Mg7Rh3 (C2/m) / DFT-r2SCAN / incompressibility: 75 GPa
triclinic C14H9LaN2O10 (P-1, triclinic) / r²SCAN+rVV10 / incompressibility: 31 GPa